First-principles data

Calculations on La2W3O12 (C2/c) with r2SCAN yield a formation energy of -2.9 eV per atom. Measurements on it find a formation enthalpy of -4540 kJ/mol.
Calculations on an Al2 Se2 Sr1 Te2(0 2 3) slab (Cccm, #66) with r2SCAN+rVV10 (remark: may be polar) yield a surface energy of 0.5 J/m².
With r2SCAN, we obtain for a B6 Na1(1 1 1) slab (Pm3̄m, #221) a work function of 5.2 eV.
With r2SCAN, we obtain for a P1 Sb3 Sn2 Zn2(0 0 1) slab (C2, #5) (remark: may be polar) a surface energy of 0.6 J/m².
Calculations on C3 In2 N6 (R3̄c, #167) (ion: Cu, by: interstitial, directions: 1) with a search for hops corrected in HSE06 (with a learned potential, which alone relaxed some or all structures) yield a migration barrier for interstitial Cu along the easiest path, by HSE06 of 1.263 eV.
Calculations on Ga1 Gd1 O3 (Pnma, #62) (temperature: 1600) with PET-OMat, by classical dynamics at 300 K yield a linear thermal expansion at 300 K in dynamics under a universal potential of 12.5 10⁻⁶/K.
Calculations on a N3 Sc2 Ta1(2 0 3) slab (Pnma, #62) with r2SCAN+rVV10 yield a surface energy of 1.8 J/m².
Calculations on a Pt1 Sc2(1 0 2) slab (Pnma, #62) with r2SCAN yield a work function of 3.0 eV.
With r2SCAN, we obtain for the dilute limit of Sb doping in Hf15 N8 Sb1 (Imm2, #44) a heat of solution of the dopant of 3.56 eV, a heat of solution of the dopant at saturation of 4.95 eV, a change of volume by one atom of the dopant of 3.4 Å³ and a binding energy of the dopant with a vacancy of 1.91 eV.
Calculations on the (0001) surface of HfCl (R-3m) with r2SCAN+D4 yield a work function of 3.3 eV.
With r2SCAN+rVV10, we obtain for an Ag1 Cd1 Cu1 Se4 Sn1(1 0 3) slab (I4̄, #82) a surface energy of 0.5 J/m².
Calculations on Co8Ga (I4/mmm) with r2SCAN yield a shear modulus of 90 GPa and a Young's modulus of 234 GPa.